At the PBE+D3(BJ) level, a sheet of Sb2SSeTe [R3m] (2 layers) shows a mean distance to the nearest neighbour of 2.823 Å, a height between the outermost atoms of 16.51 Å and a mean spacing of the layers of 9.475 Å.
At the DFT (PBE) level, the (100) surface of MgTaNbO6 [P42nm] (4.8 Å film) shows a mean distance to the nearest neighbour of 1.883 Å, a distance between the film's outermost nuclei of 4.506 Å and a shortest distance between two atoms of 1.798 Å.
At the DFT (PBEsol) level, a (010) slab of tantalum oxide (Ta2O5) [Pmmn, no. 59] (film 19.5 angstroms in thickness) shows a mean distance to the nearest neighbour of 1.931 Å, a distance between the film's outermost nuclei of 17.52 Å and a shortest distance between two atoms of 1.881 Å.
At the DFT (PBE) level, a (100) slab of ordered W0.2Mo0.8 [C2/m, no. 12] (film 12.9 angstroms in thickness) shows a mean distance to the nearest neighbour of 2.637 Å, a distance between the film's outermost nuclei of 11.26 Å and a shortest distance between two atoms of 2.558 Å.
According to DFT (r2SCAN), a (100) slab of strontium chloride (SrCl2) [Pnnm, no. 58] (film 16.5 angstroms in thickness) has a mean distance to the nearest neighbour of 2.866 Å, a distance between the film's outermost nuclei of 15.37 Å and a shortest distance between two atoms of 2.811 Å.
At the DFT (PBE) level, a (10-10) slab of Tl2As2TiS6 [P-3, no. 147] (film 17.2 angstroms in thickness) shows a mean distance to the nearest neighbour of 2.411 Å, a distance between the film's outermost nuclei of 15.63 Å and a shortest distance between two atoms of 2.205 Å.
At the PBE+D3(BJ) level, an atomically thin sheet of HfPt2SSe5 [Cm, no. 8] (1-layer-thick film) shows a mean distance to the nearest neighbour of 2.510 Å, a height between the outermost atoms of 3.240 Å, a lattice constant a of 3.688 Å and a lattice constant b of 18.39 Å.
According to PBE+D3(BJ), a sheet of Sb2Te3 [Pnma] (1 layer) has a mean distance to the nearest neighbour of 2.919 Å, a height between the outermost atoms of 6.638 Å, a lattice constant a of 4.238 Å and a lattice constant b of 10.25 Å.
According to DFT (PBEsol), a (111) thin film of Nb-Sn compound Nb3Sn (ca. 7 Å thick, outermost tin exchanged for gallium) has a mean distance to the nearest neighbour of 2.835 Å, a height between the outermost atoms of 5.061 Å and a distance from a replaced site to the nearest atom of the rest of the film of 2.962 Å.
At the DFT (PBE) level, a (110) slab of scandium aluminum nitride (Sc2AlN3) [I4/mmm, no. 139] (film 4.4 angstroms in thickness) shows a mean distance to the nearest neighbour of 2.053 Å, a distance between the film's outermost nuclei of 2.201 Å and a shortest distance between two atoms of 1.957 Å.
At the rev-vdW-DF2 level, an atomically thin sheet of GeBi2Se2Te2 [R3m, no. 160] (1-layer-thick film) shows a mean distance to the nearest neighbour of 2.940 Å, a height between the outermost atoms of 10.79 Å and a lattice constant a of 4.196 Å.
At the DFT (PBE) level, a (010) slab of Ta-W compound TaW [Cmmm, no. 65] (film 11.6 angstroms in thickness) shows a mean distance to the nearest neighbour of 2.758 Å, a distance between the film's outermost nuclei of 9.284 Å and a shortest distance between two atoms of 2.709 Å.
At the PBE+D3(BJ) level, a sheet of ZrSe2 [P63/mmc] (1 layer) shows a mean distance to the nearest neighbour of 2.711 Å, a height between the outermost atoms of 3.389 Å and a lattice constant a of 3.665 Å.
At the rVV10 level, an atomically thin sheet of MoPtS3Se [Pm, no. 6] (2-layer) shows a mean distance to the nearest neighbour of 2.426 Å, a height between the outermost atoms of 10.16 Å and a mean spacing of the layers of 6.327 Å.
At the PBE+D3(BJ) level, a sheet of CeLaTeI2 [R3m] (2 layers) shows a mean distance to the nearest neighbour of 3.166 Å, a height between the outermost atoms of 18.66 Å and a mean spacing of the layers of 10.96 Å.
According to DFT (PBE), the (001) surface of alpha-cristobalite SiO2 [P41212] (10.7 Å film) has a mean distance to the nearest neighbour of 1.600 Å, a distance between the film's outermost nuclei of 9.862 Å and a shortest distance between two atoms of 1.523 Å.
According to DFT (PBEsol), a (11-20) slab of Hf2Zr2CN3 [P-3m1, no. 164] (film 4.7 angstroms in thickness) has a mean distance to the nearest neighbour of 2.112 Å, a distance between the film's outermost nuclei of 3.096 Å and a shortest distance between two atoms of 2.050 Å.
According to DFT (PBE), a (101) slab of Bi2O2Te [I4/mmm, no. 139] (film 3.8 angstroms in thickness) has a mean distance to the nearest neighbour of 2.339 Å, a distance between the film's outermost nuclei of 1.971 Å and a shortest distance between two atoms of 2.138 Å.
According to DFT (PBEsol), a (11-20) slab of K-Pt-Ni compound K4PtNi [R-3m, no. 166] (film 8.0 angstroms in thickness) has a mean distance to the nearest neighbour of 3.154 Å, a distance between the film's outermost nuclei of 5.542 Å and a shortest distance between two atoms of 3.108 Å.
According to DFT (PBEsol), a (110) slab of Ti-W-Ru compound TiWRu2 [P4/mmm, no. 123] (film 6.3 angstroms in thickness) has a mean distance to the nearest neighbour of 2.596 Å, a distance between the film's outermost nuclei of 4.499 Å and a shortest distance between two atoms of 2.546 Å.
According to DFT (r2SCAN), a (11-20) slab of sodium yttrium sulfide (NaYS2) [R-3m, no. 166] (film 9.8 angstroms in thickness) has a mean distance to the nearest neighbour of 2.697 Å, a distance between the film's outermost nuclei of 7.991 Å and a shortest distance between two atoms of 2.614 Å.
At the DFT (PBEsol) level, the (10-10) surface of wurtzite CuI [P63mc] (10.9 Å film) shows a mean distance to the nearest neighbour of 2.535 Å, a distance between the film's outermost nuclei of 8.765 Å and a shortest distance between two atoms of 2.481 Å.
At the PBE+D3(BJ) level, an atomically thin sheet of bismuth telluride (Bi2Te3) [R-3m, no. 166] (2-layer) shows a mean distance to the nearest neighbour of 3.099 Å, a height between the outermost atoms of 17.72 Å and a mean spacing of the layers of 10.16 Å.
According to r2SCAN+D3(BJ), an atomically thin sheet of HfSSe [C2/m, no. 12] (5-layer) has a mean distance to the nearest neighbour of 2.577 Å, a height between the outermost atoms of 27.67 Å and a mean spacing of the layers of 6.117 Å.